Computed values

We ran r²SCAN+rVV10 on HfTe2 (P-3m1) and found that its near-Fermi-level density of states (DOS, window half-width ≈ 0.4 eV) is 0.222 states/eV per atom. When In substituting for Si in Li4Rh2HgSi (R3m) (1 in 4) is calculated with MS2, the near-Fermi-level density of states (DOS, window half-width ≈ 0.4 eV) is 0.364 states/eV per atom. We ran rSCAN on Ba3N (P63/mcm) and found that its near-Fermi-level density of states (DOS, window half-width ≈ 0.4 eV) is 0.775 states/eV per atom. We ran DFT (PBE) on cubic Fe$_{4}$N (tetrairon nitride) (#221) and found that its near-Fermi-level density of states (DOS, window half-width ≈ 0.4 eV) is 0.990 states/eV per atom, its spin polarization near the Fermi level is -39.67 % and its maximum local spin moment is 2.913 μ_B. In experiments on it, the ordered moment is 2 μB (perovskite type, for Fe, Fe(f) site). When a neutral interstitial B atom in trigonal HfTi$_{2}$N$_{3}$ (#164) (24-atom cell) is calculated with DFT (PBE), the near-Fermi-level density of states (DOS, window half-width ≈ 0.4 eV) is 0.383 states/eV per atom. When orthorhombic PdS$_{2}$ (palladium disulfide) (#61) is calculated with r2SCAN meta-GGA, the near-Fermi-level density of states (DOS, window half-width ≈ 0.4 eV) is 0.181 states/eV per atom. When substitutional Sb on the S site in trigonal PtSTe (#156) (25% Sb) is calculated with r²SCAN+rVV10, the near-Fermi-level density of states (DOS, window half-width ≈ 0.4 eV) is 0.251 states/eV per atom. When a neutral Zr vacancy (6-fold site) in Zr3Ta3Al2C4 (P-3m1) (36-atom cell) is calculated with DFT (PBEsol), the near-Fermi-level density of states (DOS, window half-width ≈ 0.4 eV) is 0.327 states/eV per atom. We ran LAK on substitutional Ni on the Co site in orthorhombic CoP (cobalt monophosphide) (#62) (1 in 16) and found that its near-Fermi-level density of states (DOS, window half-width ≈ 0.4 eV) is 0.453 states/eV per atom. When a neutral Ni-on-Fe antisite (next to 4 Ni and 8 Pt) in Fe2Pt3Ni3 (P-4m2) (under -2% of biaxial strain in the (001) plane, 32-atom cell) is calculated with DFT (PBEsol), the near-Fermi-level density of states (DOS, window half-width ≈ 0.4 eV) is 1.010 states/eV per atom, the spin polarization near the Fermi level is -35.55 %, the total spin magnetic moment of the cell is 33.64 μ_B and the maximum local spin moment is 2.997 μ_B. We ran TPSS on tetragonal Hf$_{3}$ZrC$_{2}$N$_{2}$ (#139) and found that its near-Fermi-level density of states (DOS, window half-width ≈ 0.4 eV) is 0.229 states/eV per atom. When Zn2Cd3In3 (P1) is calculated with r2SCAN meta-GGA, the near-Fermi-level density of states (DOS, window half-width ≈ 0.4 eV) is 0.318 states/eV per atom.